{"formula": "elementary step HCOOH* → CHOH* + O* on the Ru(0001) surface precovered by 3.1 Me-amd nm⁻²", "case": "1.59 nm² cell, Me-amd: N,N'-dimethylacetamidinate", "xc": "harmonic transition-state theory on rev-vdW-DF2", "remark": "this method missed its lab check on clean surfaces' barriers", "log₁₀ of the forward rate constant kf (s⁻¹) at 200 °C": 3.3, "log₁₀ of the forward rate constant kf (s⁻¹) at 300 °C": 4.7, "log₁₀ of the forward rate constant kf (s⁻¹) at 400 °C": 5.8, "log10 of the reactive sticking probability at 300 °C, assuming no blocking by the layer": -7.7}
{"formula": "gaseous HfCpF3", "case": "name: (cyclopentadienyl)trifluorohafnium", "xc": "G0W0@ωB97X-D3(BJ)//ωB97X-D3(BJ)", "remark": "not checked against measurements", "IE of occupied level 13, numbered from the top with degenerate levels merged [eV]": 35.1}
{"formula": "m-HfO2(001) on a-SiO2", "case": "Si atom (bonded to 1 H at 1.46 Å and 3 O at 1.60 to 1.66 Å; bonded to the added H; 1.4 Å into the amorphous SiO2 from the interface) at interstitial H (charge -1; 1.5 Å into the amorphous SiO2 from the interface) in a stack", "xc": "r2SCAN ΔSCF on HSE06 geometries", "remark": "atoms' shifts narrowly missed their lab check; one small model of the interface; atoms move off their sites; the frozen core made Si's shifts 12% too large in test molecules", "Si 2p core-level shift with respect to the mean binding energy in the interior of a-SiO2 without the defect [eV]": -2.07}
{"formula": "otherwise uncovered (10-10) surface of GaN", "case": "reaction NH3(g) + Cl* → NH2* + HCl(g) (exchange with a surface group; the molecule's H atom bonds to the surface group's Cl atom, and the rest of the molecule stays on the surface) at a surface Ga atom, a neighbouring N bears H, 1.32 nm² cell", "xc": "transition-state theory on RPBE//r2SCAN+rVV10", "remark": "not checked against measurements; a higher saddle may lie on the way; the barrier may be largely the molecule's release from another site; the products lie above the transition state", "base-10 logarithm of the per-site rate (s⁻¹, per free site) of barrier crossing from the gas at 1 Torr and 700 °C": -4.3, "base-10 logarithm of the per-site rate (s⁻¹, per free site) of barrier crossing from the gas at 1 Torr and 900 °C": -3.1, "base-10 logarithm of the per-site rate (s⁻¹, per free site) of barrier crossing from the gas at 1 Torr and 1100 °C": -2.2, "log10 of the rate coefficient in s⁻¹ for crossing the barrier out of the adsorbed state at 700 °C": 1.1, "log10 of the rate coefficient in s⁻¹ for crossing the barrier out of the adsorbed state at 900 °C": 3.3, "log10 of the rate coefficient in s⁻¹ for crossing the barrier out of the adsorbed state at 1100 °C": 4.8}
{"formula": "Ta4N3", "sg": "I4/mmm", "case": "point defect Sn_i, vacancy-ordered rock-salt structure", "xc": "optB86b-vdW on r2SCAN geometries", "remark": "not checked against measurements", "dissolution energy of Sn, referenced to bulk Sn [eV]": 8.22}
{"formula": "pristine β-Si3N4(10-10)", "case": "Si atom (in ClH2Si; bonded to 2 H and Cl, and to N of the surface) of reacted SiH2Cl2 (split into ClH2Si (on N) and Cl (on Si)), coverage 0.76 per nm²", "xc": "HSE06 ΔSCF on r2SCAN+rVV10 geometries", "remark": "its lab check passed, but had no case like this; other products may be lower", "Si 2p3/2 core-level binding energy (CLBE, from the surface's pre-adsorption vacuum level, aligned to one measured peak) [eV]": 107.25, "Si 2p3/2 CLS relative to the substrate component [eV]": -0.18}
{"formula": "ZnSnO3 (amorphous)", "case": "reaction Sn-O + NH3 → Sn-NH2 + H-O of one molecule with one Sn-O bond, at one 1.96 Å bond picked for a low transition state, with the attacked Sn bonded to 5 O, and the leaving O to 1 Sn and 2 Zn at angles of 110° and 112° to the bond, at the transition state", "xc": "r2SCAN+rVV10", "remark": "a learned potential made the glass; other bonds change too; the attacked bond doesn't fully break; a higher saddle may lie on the way", "QTAIM charge of the attacked Sn center [e]": 2.47, "net atomic charge of the leaving O from Bader analysis [e]": -1.30, "q_Bader(N of the molecule) [e]": -1.48, "q_Bader(transferred H) [e]": 0.58}
{"formula": "wurtzite Al0.75Sc0.25N doped with Zr (6.25% of cation sites), charge-compensated by cation vacancies (2.08% of cation sites)", "case": "(0001) film at -2% biaxial strain, one quasi-random Al32Sc12Zr3N48 cell, uniform polarization reversal through the layered hexagonal structure", "xc": "HSE06 on r2SCAN+rVV10 geometries", "calculated bandgap energy (at the transition state) [eV]": 2.75}
{"formula": "hydroxylated monoclinic HfO2(-111), with 2.3 terminal OH, 2.3 bridging OH and 2.3 H2O per nm²", "case": "F atom (bonded to 2 Hf of the surface) of reacted F2 (split into 2 × F (on Hf)), coverage 0.76 per nm²", "xc": "PBEsol ΔSCF on r2SCAN+rVV10 geometries", "remark": "not checked against measurements; other products may be lower", "F 1s binding energy shift relative to F bonded to F in gas-phase F2 [eV]": -7.61}
{"formula": "zinc-blende carborundum", "case": "(Al_Si + B_Si) complex, 3C polytype, charge -1, spin 1/2, about Cs symmetry, nucleus: Si with 4 C at 1.88 to 1.90 Å, 1.89 Å from the atom with the most spin, mean of 2 alike", "xc": "PBEsol on HSE06 geometries", "spin density integrated over the atom's Voronoi cell [electrons]": 0.008}
{"formula": "gas-phase proton-transfer reaction TaBr5 + CH3CH2OH → Ta(CH3CH2O)Br4 + HBr", "xc": "ωB97M-V//ωB97X-D3(BJ)", "remark": "this method missed its lab check on activation energies", "enthalpy of activation at 298 K (singlet pathway, from separated reactants) [kJ mol⁻¹]": -16.3}
{"formula": "β-gallium sesquioxide", "case": "(Fe_Ga + Zr_Ga) complex, in its lowest form at each charge", "xc": "DD-r2SCAN", "remark": "the supercell may bias an open shell's anisotropy; not checked against measurements", "biaxial strain coefficient of the formation energy, (001) plane, tensile strain positive, charge state q = 0 [meV/%]": -206, "strain derivative of the defect formation energy under uniaxial tension along [100], charge state 0 [meV/%]": -48}
{"formula": "hafnium zirconate", "sg": "Pc", "case": "(Ga_Hf + Y_Zr) complex, polar orthorhombic phase, Hf and Zr in alternate (001) planes, charge 0, atom: Y with 8 O at 2.17 to 3.00 Å, part of the defect", "xc": "PBEsol ΔSCF on r2SCAN geometries", "remark": "such values missed their lab check, which had only other elements", "ΔEB(Y 3d) relative to Y_Hf (q = -1) [eV]": 0.27}
{"formula": "amorphous 5:1:6 indium-gallium-zinc oxide", "case": "O atom (bonded to 2 In and 1 Ga; to 3 In and 1 Ga without the defect; 2.69 Å from the defect) at an O vacancy (charge 0; the missing O was bonded to 2 In and 1 Ga; nearest metals In at 1.6 Å, Ga at 1.7 Å, In at 2.4 Å, Zn at 3.3 Å and In at 3.6 Å)", "xc": "LAK on r2SCAN geometries", "remark": "such values missed their lab check; a learned potential made the glass; it may ionize in a larger cell", "¹⁷O quadrupolar coupling constant C_Q [MHz]": -4.72}
{"formula": "zinc-blende indium monophosphide", "sg": "F-43m", "case": "point defect Hg_In, charge -1", "xc": "DFT (r2SCAN)", "P Bader charge averaged over 4 atoms located 2.5 Å from the center of the defect [e]": -0.71, "In Bader charge averaged over 11 atoms located 4.2 Å from the center of the defect [e]": 0.82}
{"formula": "monoclinic zirconium(IV) oxide", "case": "(Cl_O + Ta_Zr) complex, charge 0, spin 1, on the O site with 3 Zr at a mean 2.09 Å, about C1 symmetry, nucleus: Zr with 6 O at 2.03 to 2.26 Å and 1 Cl at 2.61 Å, 3.63 Å from the atom with the most spin", "xc": "r2SCAN on HSE06 geometries", "remark": "hardly checked against measurements for such a metal; the isotropic part is numerically unsure by about 3 MHz; the isotropic part lacks core polarization; in a test radical the isotropic part was over 25% off the all-electron value", "⁹¹Zr Fermi contact term A_iso [MHz]": -4.44}